Computed values

Crystal & Case & Method & Remark & Result \\
\hline
Br adsorbed on clean Al(111), coverage 1.2 nm⁻² & periodic surface cell, 0.83 nm² in area & r2SCAN+rVV10 & - & ⟨q$_{Bader}$⟩, added Br, CN_Al = 1 -0.79 e; d(Br-Al), mean for added Br bonded to 1 Al 2.367 Å \\
fluorinated (0001) face of wurtzite-phase ZnO carrying 5.6 bridging fluorine atoms per square nanometer, after adsorbing 7.4 molecules of HF per square nanometer & periodic surface cell, 1.08 nm² in area & r2SCAN+rVV10 & a rebuilt layer, which a real surface needn't reach; the polar slab has an unscreened field & average Bader charge of added F bonded to 4 Zn, at least one of which lies more than 0.6 Å above it -0.80 e; avg. F-Zn bond length (added F bonded to 4 Zn, ≥1 of them over 0.6 Å above it) 2.179 Å \\
GaN(0001), with OH on three in four of the top Ga atoms and H2O on the rest, after adsorbing 1.9 HF per nm² & 1.05 nm² cell & r2SCAN+rVV10 & the polar slab has an unscreened field; the starting surface has a lower form & ⟨q$_{Bader}$⟩, added H, CN_O = 1 0.66 e; d(H-O), mean for added H bonded to 1 O 1.034 Å \\
anatase TiO$_{2}$ (001), hydroxylated with 4.7 terminal OH per nm², at a HF coverage of 4.7 per nm² & periodic surface cell, 1.28 nm² in area & r2SCAN+rVV10 & a rebuilt layer, which a real surface needn't reach & ⟨q$_{Bader}$⟩, added H, CN_O = 1 0.63 e; d(H-O), mean for added H bonded to 1 O 0.980 Å \\